Calculations on a Ga atom (bonded to 4 O at 1.81 to 1.85 Å) in amorphous gallium-zinc oxide (5:1 Ga:Zn) (defect-free, quenched sample 2) with HSE06 on r2SCAN geometries (remark: such values missed their lab check; a learned potential made the glass) yield a quadrupole coupling C_Q of ⁷¹Ga of 12.4 MHz.